First-principles data

formula, space group, system, functional, remark, result
BePbS₂, No. 12, -, PBEsol, doubtful: the gap is so narrow that the bands may be inverted, mh* (harmonic average over directions) 0.402 m₀
W₂RuNi, No. 25, -, PET-OMat-S (machine-learned potential), -, formation energy from the elements 0.06 eV atom⁻¹
wurtzite InN, -, +1.5% [1-100]/[0001] shear strain, PBEsol, -, lowest Γ-point phonon frequency excluding acoustic modes (imaginary reported as negative) 83.55 cm^-1
Sc2SiSe, R-3m, -, AM05, -, D(E) averaged from about 0.2 eV below to about 0.2 eV above EF 0.283 states/eV per atom; ⟨vF⟩ 4.813 10⁵ m/s
In₂BiSbS₂, No. 8, -, LDA, -, conduction-band effective mass 0.13 m₀
ordered Hf₀.₅Zr₁.₅Cu, No. 99, -, PET-OMAD-S (machine-learned potential), -, formation energy from the elements -0.14 eV atom⁻¹
PdSnTe₂, No. 166, -, HSE06, -, lowest Γ-point phonon frequency excluding acoustic modes (imaginary reported as negative) 76.00 cm^-1
MoPt5, P2/m, -, HSE06, -, D(E) averaged from about 0.4 eV below to about 0.4 eV above EF 0.771 states/eV per atom